Computed values

Calculations on Al-doped ferroelectric orthorhombic HfO2 (Pca2_1, 12.5% of cation sites) with charge-compensating vacancies on 3.12% of the O sites and the dopants successively filling adjacent cation planes perpendicular to the a axis (Hf28Al4O62 supercell, zero stress) with r2SCAN+rVV10 yield a mean Bader net atomic charge on aluminum of 2.59 e, a mean Bader net atomic charge on hafnium of 2.73 e and a mean Bader net atomic charge on oxygen of -1.40 e.